Computed values

amorphous gallium zinc oxide with an atomic Ga:Zn ratio of 1:1, Ga atom (with a share of the trapped electrons; neighbours O at 1.87, 1.94 and 2.11 Å; nearest metal Zn at 2.39 Å; 1.45 Å from the defect) at an O vacancy (charge 0; the missing O was bonded to 1 Ga and 2 Zn; nearest metals Ga at 1.4 Å, Zn at 1.6 Å, Zn at 2.2 Å, Ga at 3.1 Å and Ga at 3.5 Å) by LAK ΔSCF on r²SCAN geometries (remark: not checked against measurements; a learned potential made the glass) => ΔBE(Ga 2p) relative to the Ga mean in the defect-free film -0.31 eV
a-In–Ga–Zn–O with cation ratio In:Ga:Zn = 1:3:2, Ga atom (neighbours O at 1.84, 1.85 and 1.88 Å; H at 1.54 Å; nearest metal Ga at 3.02 Å; 1.54 Å from the defect) at interstitial H (charge -1; as H on metal; nearest metals Ga at 1.5 Å, Zn at 2.5 Å, In at 2.5 Å, Ga at 3.0 Å and Zn at 3.4 Å) by HSE06 ΔSCF on r²SCAN geometries (remark: not checked against measurements; a learned potential made the glass; usually not the lowest form at this charge; without the cell's charged background, about 0.2 eV higher per unit of positive charge) => ΔBE(Ga 2p) relative to the Ga mean in the defect-free film -0.78 eV
a-In–Ga–Zn–O with cation ratio In:Ga:Zn = 1:4:1, Ga atom (neighbours O at 1.88, 1.92, 1.93, 1.95 and 1.97 Å; nearest metal Ga at 2.93 Å; 2.12 Å from the defect) at an O vacancy (charge +2; the missing O was bonded to 3 Ga; nearest metals Ga at 1.8 Å, Ga at 2.1 Å, Ga at 2.3 Å, In at 2.8 Å and Ga at 3.3 Å) by HSE06 ΔSCF on r²SCAN geometries (remark: not checked against measurements; a learned potential made the glass; includes a lasting rearrangement of the glass; without the cell's charged background, about 0.2 eV higher per unit of positive charge) => ΔBE(Ga 2p) relative to the Ga mean in the defect-free film 0.10 eV
amorphous gallium zinc oxide with an atomic Ga:Zn ratio of 2:1, Ga atom (with a share of the trapped electrons; neighbours O at 1.94, 1.95 and 2.05 Å; nearest metal Zn at 2.42 Å; 4.25 Å from the defect) at interstitial H (charge -1; as a hydroxyl; nearest metals Zn at 2.6 Å, Zn at 2.6 Å, Zn at 2.6 Å, Zn at 2.7 Å and Zn at 2.7 Å) by r²SCAN ΔSCF (remark: not checked against measurements; a learned potential made the glass; metals trap two of the electrons, and in HSE06 such forms are almost never as stable as charge +1; includes a lasting rearrangement of the glass; without the cell's charged background, about 0.2 eV higher per unit of positive charge) => ΔBE(Ga 2p) relative to the Ga mean in the defect-free film -0.52 eV
wurtzite gallium nitride, complex formed by a substitutional oxygen impurity at the nitrogen site and an interstitial hydrogen atom, charge 0, atom: Ga with 1 O at 1.92 Å and 3 N at 1.92 to 1.94 Å, 1.9 Å from the defect by HSE06 ΔSCF on r²SCAN geometries (remark: such values missed their lab check, which had only other elements) => ΔBE(Ga 2p) vs. defect-free bulk 0.34 eV
amorphous InGaZnO4 (cooled at 270 K/ps), Ga atom (neighbours O at 1.80, 1.81, 1.87 and 1.88 Å; nearest metal Zn at 2.91 Å; 2.34 Å from the defect) at interstitial H (charge +1; as a hydroxyl; nearest metals Ga at 2.3 Å, Ga at 2.7 Å, Zn at 2.7 Å, In at 2.8 Å and Zn at 3.0 Å) by LAK ΔSCF on r²SCAN geometries (remark: not checked against measurements; a learned potential made the glass; without the cell's charged background, about 0.2 eV higher per unit of positive charge) => ΔBE(Ga 2p) relative to the Ga mean in the defect-free film 0.43 eV
amorphous indium gallium oxide with an atomic In:Ga ratio of 1:2, Ga atom (with a share of the trapped electrons; neighbours O at 1.86, 1.96, 2.01 and 2.14 Å; nearest metal In at 2.91 Å; 1.93 Å from the defect) at an O vacancy (charge 0; the missing O was bonded to 1 In and 3 Ga; nearest metals In at 1.8 Å, Ga at 1.9 Å, Ga at 2.3 Å, Ga at 2.3 Å and Ga at 3.2 Å) by HSE06 ΔSCF on r²SCAN geometries (remark: not checked against measurements; a learned potential made the glass) => ΔBE(Ga 2p) relative to the Ga mean in the defect-free film -0.40 eV
a-HfO2 on a-InGa3Zn2O8, Ga atom (bonded to 6 O at 1.89 to 2.30 Å; 2.2 Å into the amorphous InGa3Zn2O8 from the interface) in a stack by HSE06 ΔSCF (remark: atoms' shifts narrowly missed their lab check; one small model of the interface) => ΔEB(Ga 2p) referenced to the average line position inside the a-InGa3Zn2O8 layer -0.26 eV
amorphous gallium zinc oxide with an atomic Ga:Zn ratio of 1:5, Ga atom (neighbours O at 1.83, 1.84, 1.84 and 1.89 Å; nearest metal Zn at 2.96 Å), pristine structure from quench run 2 by HSE06 ΔSCF on r²SCAN geometries (remark: not checked against measurements; a learned potential made the glass) => ΔBE(Ga 2p) relative to the Ga mean in the defect-free film -0.20 eV
amorphous In-Ga-Zn oxide (In:Ga:Zn = 2:3:1), Ga atom (with a share of the trapped electrons; neighbours O at 1.93, 1.95 and 1.99 Å; nearest metal Zn at 2.51 Å; 1.77 Å from the defect) at an O vacancy holding one H (charge -1; as H on metal; the missing O was bonded to 1 In, 2 Ga and 1 Zn; nearest metals Zn at 1.5 Å, Ga at 1.8 Å, Ga at 2.1 Å, Zn at 2.6 Å and In at 3.6 Å) by HSE06 ΔSCF on r²SCAN geometries (remark: not checked against measurements; a learned potential made the glass; metals trap two of the electrons, and in HSE06 such forms are almost never as stable as charge +1; without the cell's charged background, about 0.2 eV higher per unit of positive charge) => ΔBE(Ga 2p) relative to the Ga mean in the defect-free film -1.07 eV
Al2O3 on cation-terminated In0.5Ga0.5As(001), Ga atom (bonded to 3 As at 2.39 to 2.42 Å; 3.1 Å from the defect's centre; 6.1 Å into the In0.5Ga0.5As from the interface) at an As vacancy (charge +1; 7.9 Å into the In0.5Ga0.5As from the interface) in a stack by PBEsol ΔSCF on HSE06 geometries (remark: atoms' shifts narrowly missed their lab check; one small model of the interface; the alloy is an ordered stand-in) => Ga 2p BE shift vs. the same atom without the defect 0.55 eV, ΔEB^initial(Ga 2p) vs. the same atom without the defect 0.62 eV, final-state term of ΔEB(Ga 2p) relative to the same atom in the defect-free model -0.07 eV
Al2O3 on Al0.25Ga0.75N(0001), Ga atom (bonded to 3 N at 1.97 to 2.01 Å; 1.9 Å from the defect's centre; 5.9 Å into the Al0.25Ga0.75N from the interface at the Ga face (0001) of Al0.25Ga0.75N) at an N vacancy (charge 0; spin moment 1 μB; 6.1 Å into the Al0.25Ga0.75N from the interface at the N face (000-1) of Al0.25Ga0.75N) in a stack by PBEsol ΔSCF on HSE06 geometries (remark: atoms' shifts narrowly missed their lab check; one small model of the interface; the glass has partly ordered; the mean of any spin-split line) => Ga 2p BE shift vs. the same atom without the defect -0.44 eV